Simulation summary

MnPd14Ge [Amm2] | r2SCAN | Mn 3d orbital occupancy per atom: 5.4 | DOS-weighted average of E − E_F over occupied Mn 3d states: -2.98 eV | Pd 4d orbital occupancy per atom: 9.3 | DOS-weighted average of E − E_F over occupied Pd 4d states: -2.54 eV | Ge 4s orbital occupancy per atom: 1.4 | DOS-weighted average of E − E_F over occupied Ge 4s states: -9.20 eV